Simulation summary

Calculations on the (100) surface of TaNiAl2 (I-4m2) (7.6 Å film) with PW91 yield a WF of 4.15 eV.